{"compound": "BeCdGe2As4", "space_group": "I-4, No. 82", "method": "TASK", "calculated largest gap near E_F [eV]": 0.996, "calculated gap between the highest occupied and lowest unoccupied levels [eV]": 0.996}